A surface Al atom (bonded to F and 2 O, and to F of the adsorbate; 1.0 Å below the adsorbate-free surface's top heavy atom) beside intact adsorbed SiF4 on amorphous Al$_2$O$_3$ with 7.2 F atoms/nm² (adsorbed at an areal density of 0.90/nm²) was studied in HSE06 ΔSCF on r2SCAN+rVV10 geometries (remark: its lab check passed, but had no case like this; one small patch, and a learned potential made the glass; the surface is metastable, as it has a lower form; at best metastable, as a reacted form is lower; a bond of the surface opens), where its ΔBE(Al 2p3/2) vs. the substrate peak equals 0.29 eV.